Computed values

crystal	symmetry	system	experiment	functional	remark	result
VSi2	No. 180	off-center C on V's site	-	LAK + defect scattering theory	not checked against measurements; only the initial slope, as a whole at.% may add far less	residual resistivity in the dilute limit (averaged over directions) 74.5 μΩ cm per at.%
[Cu(H2O)6]²⁺ + C6H5O⁻ = [Cu(C6H5O)(H2O)5]⁺ + H2O (aqueous)	-	ligand, in any protonation state: phenolate	-	r2SCAN-D4/SMD//B3LYP-D4 with no outer waters	the same calculation in ωB97M-V/SMD missed its lab check; the method's mean absolute error on like measurements is 8.8 log units	log10 of the binding constant at 25 °C 14.4
cyclo[CH2CH2CH2CH2CH] adsorbed on Si-terminated ZrSi2(021) (axes c < a < b)	-	-	-	rev-vdW-DF2	-	net Bader charge on the adsorbate -0.67 e; work function change on adsorption (one adsorbate per 0.92 nm²) -0.59 eV; highest harmonic wavenumber of the adsorbate 3007 cm-1
Cu	No. 225	S trapped at a vacancy, S coordinated by 12 Cu, vacancy formation energy included, S referenced to gas-phase S2	-	r2SCAN+rVV10 on rescaled r2SCAN geometries	not checked against measurements	solution energy (without zero-point energy) -0.08 eV; solution energy (with zero-point energy from r2SCAN) -0.08 eV
Si-I	-	substitutional B neighboring C in an interstitial position (B_Si–C_i), charge -1, atom: C with 1 B at 1.48 Å and 2 Si at 1.83 Å, part of the defect	-	r2SCAN ΔSCF	such values missed their lab check; one k-point can split like atoms by about 0.3 eV	core-level C 1s binding-energy shift (relative to C on Si's site at charge 0) -2.76 eV; initial-state part of the C 1s shift (relative to C on Si's site at charge 0) -2.54 eV; final-state (screening) part of the C 1s shift (relative to C on Si's site at charge 0) -0.22 eV
Ag	No. 225	(110) face, slab thickness 16.0 Å, relaxed 1×1 surface cell, interlayer spacing at the cut 1.45 Å	work function = 4.5 eV (single crystal, (110) face)	r2SCAN	-	work function 4.05 eV
clean RuAl(110)	-	surface Ru atom (bonded to H, 6 Al and 4 Ru; level with the adsorbate-free surface's top heavy atom; one of 2 alike) beside reacted SiH3(NMe2) (split into C2H7NSi (on Al and Ru) and 2 × H (on Ru)), areal coverage of 1.00 per square nanometer	-	PBEsol ΔSCF on r2SCAN+rVV10 geometries	its lab check passed, but had no case like this; its calibration, in a metal, may not carry over; other products may be lower	core-level Ru 3d5/2 binding energy (from the Fermi level, calibrated to one measured line) 278.65 eV
GaN(0001) with H2O adsorbed on a quarter of the first-layer Ga atoms and OH on all the others	-	C atom (in C3H9Si; bonded to 3 H and Si; one of 3 alike) of the adsorbed product of the step O-H* + SiMe3(NMe2) → O-SiMe3* + HNMe2, areal coverage of 0.95 per square nanometer	-	r2SCAN ΔSCF on r2SCAN+rVV10 geometries	its lab check passed, but had no case like this; the slab has an unscreened polarization field; the surface is metastable, as it has a lower form; the slab's own field lowers the top's lines by roughly 0.2 eV against the substrate's; the product may have lower forms	core-level C 1s binding energy (from the vacuum level of the adsorbate-free surface, calibrated to one measured line) 288.77 eV
SiHCH3* → SiCH3* + H* on W(110)	-	-	-	r2SCAN+rVV10//rev-vdW-DF2	not checked against measurements	reaction energy (each species adsorbed separately) -0.51 eV
Ru(0001)-(1×1)-H with H in all fcc hollows	-	C atom (in C9H24NO3Si, which has no bond to the surface; bonded to 2 H, O and C; 3.9 Å above the adsorbate-free surface's top heavy atom) of reacted (3-aminopropyl)triethoxysilane (turned into C9H24NO3Si (with H from the slab, with no bond to the surface)), areal coverage of 0.63 per square nanometer	-	r2SCAN ΔSCF on r2SCAN+rVV10 geometries	not checked against measurements; other products may be lower	initial-state part of the C 1s shift (relative to C bonded to 2 H, O and C in gaseous APTES, after adding the adsorbate-free surface's work function) 1.15 eV
the reaction AlH3(N(CH3)3)* → AlH3* + N(CH3)3* on Ir(111)	-	-	-	optB88-vdW//rev-vdW-DF2	this method puts whole depositions too far uphill; a bond is so stretched that an adsorbate may be little more than its pieces	reaction energy (each species adsorbed separately) 0.15 eV
CH2CNHC* → CH2CNC* + H* on Ni(111)	-	-	-	harmonic transition-state theory on RPBE//rev-vdW-DF2	-	log10 of the forward rate constant in s⁻¹ (200 °C) 1.9; log10 of the forward rate constant in s⁻¹ (300 °C) 3.9; log10 of the forward rate constant in s⁻¹ (400 °C) 5.3; log10 of the backward rate constant in s⁻¹ (300 °C, per site at unit coverages) 2.2
rutile TiO2	-	(001) film strained 25% of the way to the lattice of RhO2, space group P42/mnm	-	DD-PBE0 on r2SCAN+rVV10 geometries	not checked against measurements	theoretical band gap 3.00 eV
gaseous SiMe3(OAc)	-	-	-	PBE0-D3(BJ)	-	Si-C distance (centre to ligand) 1.859 Å; shortest Si-O distance (centre to ligand) 1.707 Å; longest Si-O distance (centre to ligand) 2.931 Å; intrinsic atomic orbital charge on the central Si 1.38 e; Bader charge on the central Si 2.95 e
amorphous HfO2 film surface with an areal OH density of 6.7/nm²	-	reaction [C11H19O2]* + HfCl4 → Cl* + [C11H19O2]HfCl3* at a full inhibitor layer of 2,2,6,6-tetramethyl-3,5-heptanedione (enol) (bound by Hthd + OH* → C11H19O2* + H2O; 1.7 per nm²), A = 1.19 nm² per cell	-	r2SCAN+rVV10	not checked against measurements; an unconfirmed saddle; one patch of a glass that a learned potential made	transition-state energy (relative to the separated reactants) -0.21 eV; activation barrier (from the adsorbed state) 0.22 eV
Ge–Si bond cleavage in Ge(SiH3)(OH)2-SiH3 (a cluster model of SiGe) by HF2⁻ in aqueous solution	-	3 additional explicit water molecules, 1 M etchant, associative mechanism	-	r2SCAN-D4/SMD//B3LYP-D4	this method missed its lab check; ωB97M-V's barriers for Ge and SiGe are far above those from measured etch rates	Gibbs energy barrier at 25 °C (largest rise from the reactants or any minimum reached first) 124.5 kJ/mol; log10 of the Eyring rate per bond in s⁻¹ (25 °C, 1 mol/L of etchant) -9.0
amorphous InGaZnO4 (a-InGaZnO4)	-	O atom (bonded to 1 In, 1 Ga and 1 Zn; 2.33 Å from the defect) at interstitial H (charge +1; as a hydroxyl; nearest metals Ga at 2.4 Å, Zn at 2.4 Å, Zn at 2.5 Å, Zn at 2.8 Å and Ga at 2.9 Å)	-	LAK on r2SCAN geometries	such values missed their lab check; a learned potential made the glass	quadrupole coupling C_Q of ¹⁷O 4.67 MHz
Rh	Fm-3m	under a constant hydrostatic pressure of 4 GPa, in shear on (111) along [11-2], other stresses relaxed, stress and strain counted from the hydrostatic state	-	RPBE	-	true shear stress (at 1.4% shear strain) 1.84 GPa; true shear stress (at 3.5% shear strain) 4.43 GPa; true shear stress (at 7% shear strain) 8.10 GPa; true shear stress (at 10.5% shear strain) 10.6 GPa; true shear stress (at 12.2% shear strain) 11.4 GPa; true shear stress (at 14% shear strain) 11.8 GPa
amorphous In-Zn oxide (In:Zn = 5:1)	-	O atom (bonded to 3 In and 1 Zn; to 3 In without the defect; 2.42 Å from the defect) at an O vacancy (charge +2; the missing O was bonded to 2 In and 1 Zn; nearest metals In at 1.9 Å, Zn at 2.0 Å, In at 2.2 Å, In at 3.0 Å and In at 3.2 Å)	-	r2SCAN	not checked against measurements; a learned potential made the glass; the structure isn't a minimum in HSE06; without the cell's charged background, about 0.2 eV higher per unit of positive charge; with the core hole its sign may differ	initial-state O 1s binding-energy shift (relative to its element's mean in the defect-free film) 0.35 eV; initial-state O 1s binding-energy shift (relative to the same atom without the defect) 0.38 eV
amorphous SiO2 film surface with an areal OH density of 4.1/nm²	-	tetrakis(dimethylamido)hafnium adsorbed on a full inhibitor layer of butyltrihydroxysilane (bound by Si(nBu)(OH)3 + H* → SiC4H11O2* + H2O; 2.8 per nm²), less one molecule per cell,, A = 1.45 nm² per cell	-	ωB97M-V//r2SCAN+rVV10	not checked against measurements; a better pose may have been missed; one patch of a glass that a learned potential made; the slab has a lower form	molecular adsorption energy (negative if bound) -1.26 eV
gaseous CF3OCHF2⁺	-	doublet, cation of: difluoromethyl trifluoromethyl ether	-	ωB97X-D3(BJ)	the ion is at best metastable	shortest C-F bond length 1.286 Å; longest C-F bond length 1.306 Å; C-H bond length 1.145 Å; shortest C-O bond length 1.407 Å; longest C-O bond length 1.598 Å
yttrium-doped wurtzite AlN (8.33% of cation sites) with dopants only in alternate basal planes	-	stress: 0, cell: Al44Y4N48, polarization switching: homogeneous, path: via layered hexagonal	-	LDA	the same calculation in r2SCAN+rVV10 missed its lab check; real films switch at far lower fields	intrinsic coercive field from the path's steepest slope (forward) 27.4 MV/cm; intrinsic coercive field from the path's steepest slope (backward) 27.5 MV/cm
H interstitial near the amorphous Al2O3/amorphous InGa3Zn2O8 interface	-	6.4 Å from interface 1 in a-InGa3Zn2O8, bonded to 1 O for q = +1 and to 2 Zn for q = -1, EF at the VBM of a-InGa3Zn2O8, relative to H2 molecules	-	HSE06	one site in one model; not checked against measurements	formation energy (charge +1) -3.36 eV; formation energy (charge -1) 3.65 eV
pre-reactive complex for the protonolysis reaction In(CH3)3 + N2H4 → In(NH2NH)(CH3)2 + CH4 in the gas phase	-	total electron spin 0	-	ωB97M-V//ωB97X-D3(BJ)	not checked against measurements	enthalpy at 298 K relative to the separated reactants -67.1 kJ/mol
wurtzite AlN with Ca on 12.5% of the cation sites and Hf on 12.5% of the cation sites	-	stress-free, one quasi-random Al36Ca6Hf6N48 cell	-	HSE06	not checked against measurements	lattice constant a 3.261 Å; lattice constant c 5.075 Å
substitutional N on the O site in amorphous Ga-Zn-O (Ga:Zn = 1:1)	-	O site, d(Ga–O) = 1.88, 1.88, 1.97 Å in the defect-free cell	-	HISS	a learned potential made the glass; not checked against measurements, and a related check on crystals missed; a single hole may be bound too weakly; one site in one model	effective correlation energy U 0.62 eV
TlHg3	No. 221	after r2SCAN structural relaxation	-	LAK	-	mean Fermi velocity 12.6 ×10⁵ m/s
capture of a free electron by vapor-phase Mo(C2H4)(CO)2 with dissociation to Mo(CO)2⁻ + C2H4	-	-	-	CCSD(T)//ωB97X-D3(BJ)	not checked against measurements; some of this molecule's thresholds have a large triples correction	thermochemical threshold energy at 0 K 0.52 eV
3C-SiC	F-43m	interstitial Si, 3C polytype, charge +1, spin 1/2, about Cs symmetry, nucleus: Si with 4 C at 1.80 to 1.93 Å and 1 Si at 2.32 Å, 2.32 Å from the atom with the most spin	-	PBEsol on HSE06 geometries	this charge is never the stable one; the state is in doubt; the isotropic part lacks core polarization	isotropic ²⁹Si hyperfine coupling a -36.6 MHz; axial ²⁹Si hyperfine coupling b (A∥ = a + 2b) 0.01 MHz
Ge(001)-(2×1)-Cl surface	-	reaction SiCl2(g) + Cl* → SiCl3* (insertion in a surface bond) at a surface Ge atom, A = 2.56 nm² per surface cell	-	r2SCAN+rVV10	-	Si-Ge distance at the transition state (a bond that the reaction forms) 3.01 Å; Si-Cl distance at the transition state (a bond that the reaction forms) 2.63 Å; Ge-Cl distance at the transition state (a bond that the reaction breaks) 2.26 Å; lower bound on the transition state's imaginary frequency 57 cm-1
tBuCOOH adsorbed on diamond(100)-(2×1), with one H on each dimer atom	-	coverage 0.99 per nm², intact	-	ωB97M-V//r2SCAN+rVV10	not checked against measurements	adsorption energy (negative if bound) -0.51 eV
organosilicate glass (SiCOH) with CH3/Si = 1/3 (Si30C10O55H30 model)	-	one NO molecule	-	transition-state theory on PBE0-D3(BJ) on r2SCAN+rVV10 geometries	not checked against measurements; the glass is a bond-switching model; the search can miss sites where the gas takes an electron or reacts; uncertain by an order of magnitude or more; a real film may be far more permeable; in some cells the gas only turns or shifts at the saddle, or the top is approximate, as no saddle converged, or the barrier is only a lower bound for its path	log10 of the permeability in mol/(m s Pa) (dilute gas, 25 °C, median over 5 cells) -22.7; log10 of the permeability in mol/(m s Pa) (dilute gas, 200 °C, median over 5 cells) -19.8; log10 of the permeability in mol/(m s Pa) (dilute gas, 400 °C, median over 5 cells) -18.3